We ran r2SCAN+rVV10 on a surface Ru atom (bonded to 9 Ru, and to F of the adsorbate; level with the adsorbate-free surface's top heavy atom) beside intact adsorbed CH3F on bare Ru(0001) (coverage 0.99 per nm²) and found that its shortest Ru-Ru bond distance is 2.59 Å, its largest bonded Ru–Ru distance is 2.72 Å and its bond length between surface Ru and adsorbate F is 2.39 Å.